Simulation summary

Zr2TaGe2 (P4/mbm), (111) surface by r2SCAN+rVV10 → electron work function 4.20 eV
AlAsO4 (Pbcn) by r2SCAN meta-GGA → calculated band gap 1.61 eV
Ca24Mg7HgO32 (Fmmm) by r2SCAN0 → theoretical density 3.77 g/cc, E_compound − E_competing phases 92 meV per atom
Nb2Co3Ge (P63/mmc), (10-13) surface, no spin by GGA-PBEsol → E_surf 2.61 J m⁻²